PBE run on monoclinic CoNi₃GeSi₃ in Pm, monoclinic finished: atomic volume = 12.5 Å^3/atom
HSE06@PBE run on In₄Se₃S, two-dimensional crystal finished: calculated band gap = 2.12 eV